r²SCAN predicts that the (010) surface plane of Ti3AuAl2 intermetallic (Cmmm) (film 5.9 angstroms in thickness) has a workfunction of 4.07 eV. TM predicts that the (0001) surface of Ta5Mo2 (R-3m) (6.5 Å film) has a workfunction of 3.70 eV. r²SCAN predicts that the (0001) surface of ErH3O3 (P63/m) (5.2 Å film) (remark: not the ground state; doubtful: the run may have ended in a false, metastable or unconverged electronic or spin state) has a workfunction of 4.32 eV. SCAN gives neutral antisite Te on the Bi sublattice in a sheet of BiSbTe3 (20-atom host supercell) (remark: doubtful) a workfunction of 4.83 eV. r²SCAN predicts that a (11-20) film of Mn3N (manganese nitride) (about 8 Å thick, with rhenium in place of the outermost manganese) has a workfunction of 4.60 eV. r²SCAN gives the (001) surface plane of Co2Pd3Ni4 intermetallic (C2/m) (film 11.0 angstroms in thickness) a workfunction of 4.80 eV. HSEsol gives a MoGe2O6(001) slab (C2/c) (film 7.9 angstroms in thickness) (remark: doubtful: this k-mesh is coarse for a metal) a workfunction of 5.94 eV. r²SCAN gives the (110) surface plane of Nb2Rh2InSb (niobium rhodium indium antimonide) (I-42d) (film 8.7 angstroms in thickness) a workfunction of 4.20 eV.